Calculations on aluminum-doped cubic ZnS (space group F-43m), 6.25% Zn-site substitution, 1.6×10²¹ cm⁻³ (neutral dopants arranged periodically, cell fixed to the undoped r2SCAN cell) with r2SCAN (remark: not checked against measurements; rough, as the carriers share unlike valleys) yield a ⟨Δa/a⟩ expected on full cell relaxation of 0.346 %, a linear lattice strain per unit dopant concentration of 2.16 Å^3 and a calculated lattice-strain contribution to the doping-induced band gap change of -0.048 eV.
Calculations on C-doped AlAs (F-43m, 6.8×10²⁰ cm⁻³, 3.12% of As sites substituted) (neutral dopants arranged periodically, cell fixed to the undoped r2SCAN cell) with r2SCAN (remark: not checked against measurements) yield a ⟨Δa/a⟩ expected on full cell relaxation of -0.644 %, a linear lattice strain per unit dopant concentration of -9.44 Å^3 and a calculated lattice-strain contribution to the doping-induced band gap change of -0.029 eV.